decomposition of adsorbed SiH3SiH2SiH2 to adsorbed SiH3SiH2 and adsorbed SiH2 on Co/Si-terminated CoSi2(110) | RPBE//rev-vdW-DF2 (remark: not checked against measurements; a bond is so stretched that an adsorbate may be little more than its pieces) | reaction energy for separately adsorbed reactants and products: -0.50 eV